crystal; system; method; remark; result
a-Al₂O₃ with an OH site density of 7.2 sites/nm²; "reaction [C3H7O]* + MoO2Cl2 → Cl* + [C3H7O]MoO2Cl at a full inhibitor layer of isopropanol (bound by iPrOH + OH* → C3H7O* + H2O; 3.6 per nm²), less one molecule per cell,, 1.11 nm² of surface per supercell"; r²SCAN+rVV10; "an unconfirmed saddle; one patch of a glass that a learned potential made; the slab has a lower form"; "reacting Mo–O bond distance at the saddle point 1.94 Å; reacting Cl–Al bond distance at the saddle point 2.32 Å; reacting Mo–Cl bond distance at the saddle point 2.63 Å; reacting O–Al bond distance at the saddle point 2.46 Å"
a-In-Zn-O (cation ratio In:Zn = 1:2); "O vacancy (charge +1; the missing O was bonded to 2 In and 1 Zn; nearest metals Zn at 1.7 Å, In at 2.1 Å, In at 2.1 Å, Zn at 2.9 Å and Zn at 3.2 Å)"; LAK on r²SCAN geometries; "not checked against measurements; a learned potential made the glass; this form is never the stable one in HSE06"; "overall ESR hyperfine broadening from In, Ga and H nuclei (standard deviation σ) 63.9 mT; rms width of the whole ESR spectrum from In, Ga and H hyperfine coupling with the dominant nucleus omitted 8.8 mT; spin participation ratio (as a fraction of a cell of about 160 atoms) 0.091"
BH₃(ads) on Cl-precovered Ru(0001) with an Cl areal density of 5.9 × 10^14 cm⁻²; slab area 1.02 × 10⁻¹⁴ cm² per cell; r²SCAN+rVV10//rev-vdW-DF2; the same calculation in rev-vdW-DF2 missed its lab check on clean surfaces; "chemisorption or physisorption energy (negative if bound) -2.40 eV; weakening of adsorption relative to the clean surface (positive if weaker) 0.94 eV"
gaseous C2F6; name: hexafluoroethane; ωB97M-V without VV10//ωB97X-D3(BJ); -; "dipole moment μ 0.00 D; static isotropic electronic polarizability α_iso 4.87 Å^3"
gaseous HCO; name: formyl radical; ωB97X-D3(BJ); -; zero-point vibrational energy (ZPVE) 0.359 eV
amorphous InGaZnO4 (cooled at 270 K/ps); -; r2SCAN; a learned potential made the glass; "fraction of oxygen atoms in 2-fold coordination 0 %; fraction of oxygen atoms in 3-fold coordination 51 %; fraction of oxygen atoms in 4-fold coordination 48 %; fraction of oxygen atoms in 5-fold coordination 1 %"
a-HfO₂ with an OH site density of 6.7 sites/nm²; "reaction [C4H4N]* + Hf(NMe2)4 → NMe2* + [C4H4N]Hf(NMe2)3 (Hf(NMe2)4 = tetrakis(dimethylamido)hafnium) at a full inhibitor layer of pyrrole (bound by pyrrole + OH* → C4H4N* + H2O; 3.3 per nm²), 1.19 nm² of surface per supercell"; HSE06-D3(BJ)//r²SCAN+rVV10; "not checked against measurements; one patch of a glass that a learned potential made; other bonds change too"; reaction energy including product desorption, relative to the separated reactants 0.19 eV
amorphous In-Ga-Zn-O (In:Ga:Zn = 2:2:1); In atom (bonded to 5 O at 2.04 to 2.32 Å), no defects, quench #6; LAK on r²SCAN geometries; "such values missed their lab check, which had only other elements; a learned potential made the glass"; ¹¹⁵In quadrupolar coupling constant C_Q -145 MHz
Bi(NMe2)3 adsorbed on bare Cu(111); adsorbed as the whole molecule, 0.67 per square nanometre; vdW-DF2; "partly dissociated, with a bond stretched by over 18%; at best metastable, as a reacted form is lower in r2SCAN+rVV10"; shortest Bi-Cu bond length between adsorbate and surface 2.83 Å
reaction Ti(CH3CH(CH3)O)2(NH2)* → Ti(CH3CH(CH3)O)2* + NH2* on N/Ti-terminated TiN(100); -; harmonic transition-state theory on r²SCAN+rVV10//rev-vdW-DF2; the same calculation in rev-vdW-DF2 missed its lab check on barriers; "log10(k1/s⁻¹), forward step, T = 200 °C -1.0; log10(k1/s⁻¹), forward step, T = 300 °C 1.4; log10(k1/s⁻¹), forward step, T = 400 °C 3.1; log₁₀(k_−1/s⁻¹), reverse step, per site with θ = 1 for each reacting adsorbate, T = 300 °C 9.9"
2H-molybdenum disulfide; Ni-for-Mo substitution; r²SCAN+rVV10; -; nickel Bader net charge at a total defect charge of +1 0.58 e
gaseous ZrCl4(AsH3); name: (arsine)tetrachlorozirconium; binary-encounter-Bethe (BEB) theory on Hartree-Fock orbitals with an ωB97M-V threshold; "not checked against measurements; Hartree-Fock's electronic state may differ from DFT's"; "total electron ionization cross section at 100 eV 19.3 Å²; total electron ionization cross section at 200 eV 15.0 Å²; total electron ionization cross section at 500 eV 8.58 Å²; total electron ionization cross section at 1000 eV 5.15 Å²"
interstitial H near the interface of SiO₂ on the polar faces of Al₀.₂₅Ga₀.₇₅N; 4.8 Å into the Al0.25Ga0.75N from interface 2, the N face, (000-1), of Al0.25Ga0.75N against SiO2, bonded to 1 N at charge +1, bonded to 2 Al + 1 Ga at charge -1; HISS; "one site in one model; the same calculation in HSE06 missed its lab check"; U_eff (q = 0) -2.27 eV
W(110), with half a layer of O in threefold hollows (2×1); reaction SiMe3(NMe2) → SiMe3* + NMe2* (SiMe3(NMe2) = (dimethylamino)trimethylsilane), 1.13 nm² cell; r²SCAN+rVV10; not checked against measurements; reaction energy from the separated reactants to the adsorbed products -1.52 eV
pair of neutral B and As atoms in vacuum; for the lowest-energy unrestricted determinant found; scalar-relativistic Hartree-Fock; unlike r2SCAN's; "N↑ − N↓ at 0.1 Å separation 2; N↑ − N↓ at 1.4 Å separation 2; N↑ − N↓ at 1.5 Å separation 2"
amorphous In-Ga-Zn-O (In:Ga:Zn = 1:1:4); "Ga atom (bonded to 4 O; 3.13 Å from the defect) at an O vacancy holding one H (charge -1; as H on metal; the missing O was bonded to 1 In, 1 Ga and 2 Zn; nearest metals Zn at 1.6 Å, In at 1.6 Å, Zn at 2.1 Å, Zn at 2.4 Å and Ga at 2.9 Å)"; r2SCAN; "such values missed their lab check; a learned potential made the glass; it may ionize in a larger cell; metals trap two of the electrons, and in HSE06 such forms are almost never as stable as charge +1"; "nuclear quadrupole coupling constant C_Q of ⁷¹Ga 7.7 MHz; quadrupolar asymmetry parameter ηQ 0.37"
thermal ALD of IrSi on Si-terminated IrSi(011) (axes b < a < c) from Ir(acac)3, then SiHCl3, then H2; doses: 10 Pa for 2 s then 100 Pa for 10 s then 100 Pa for 10 s, with 5 s purges, acac: acetylacetonate; a mean-field microkinetic model on optB88-vdW//rev-vdW-DF2 (worse than guessing on published processes); "this model missed its lab check; growth from the precursor alone may be false; the model has no sink for the precursor's carbon, so any that stays limits growth; some by-products' volatility is assumed; no growth of IrSi, with solid SiO2 favoured; that may be false, as this functional puts deposition too far uphill"; "net Ir growth per cycle at 100 °C 0.00 atoms/nm²; net Si growth per cycle at 100 °C 0.00 atoms/nm²"
N_O defect in a-In-Ga-O (In/Ga = 1/5); at an O site with original bond lengths of 1.82 and 1.85 Å (Ga–O) and 2.13 Å (In–O), EF at the CBM, relative to ½N₂ and ½O₂; DD-PBE0; "a learned potential made the glass; not checked against measurements, and a related check on crystals missed; one site in one model"; "energy of formation for charge state +1 6.81 eV; energy of formation for charge state -1 3.13 eV"
Pca2₁ ZrO₂ with 12.5% Sb on cation sites, compensated by vacancies on 3.12% of O sites; 0 GPa, one Zr₂₈Sb₄O₆₂ quasirandom supercell, lowest of the unconstrained ferroelectric switching paths found, 32 formula units; PBEsol; "not checked against measurements; its saddle is one of uniform reversal"; polarization switching barrier 25.1 meV per formula unit
Si₂H₆ on Si(100)-(2×1) with each dimer atom capped by a single F; coverage 0.85 per nm², reacted: split into SiH4 (unbound) and SiH2F (with F from the surface, on Si), 1 Si-Si and 1 Si-H bonds opened and 1 Si-H bond formed; ωB97M-V//r²SCAN+rVV10; "not checked against measurements; other products may be lower"; energy change on reactive adsorption of the gas-phase molecule (negative if exothermic) -0.88 eV
CH₂CH adsorbate on NbSi₂(101̄2), Si-terminated; -; rev-vdW-DF2; -; "minimum adsorbate–surface C–Si distance 1.83 Å; minimum adsorbate–surface C–Nb distance 2.29 Å; longest C–H bond in the adsorbed species 1.11 Å; length of the C–C bond in the adsorbed state 1.47 Å"
SiO₂(101) (α-cristobalite, 4.9 single silanols/nm²); "band of the bend of CH bonded to two C and Ru (the 2nd highest in wavenumber of 5 such; one mode per cell) at the reacting site after the step O-H* + RuCp2 → O-Ru(C5H5)* + CpH, computational cell 1.6 nm² in area"; PBEsol; "not checked against measurements; the product may have lower forms; rough, from few k-points"; in-plane IR intensity per cell (x + y) 0.1 km/mol
Pca2₁ ZrO₂ with 6.25% Dy on cation sites, compensated by vacancies on 1.56% of O sites; 0 GPa, one Zr₃₀Dy₂O₆₃ quasirandom supercell, lowest of the unconstrained ferroelectric switching paths found, 32 formula units; r²SCAN+rVV10; not checked against measurements; polarization switching barrier 28.1 meV per formula unit
bare GaN(101̄0); neutral Ca atom on Ga's site, slab model with a 1.32 nm² lateral cell; r²SCAN+rVV10; includes a rearrangement of the surface; mean Ca–host bond length with Ca in the top atomic layer 2.41 Å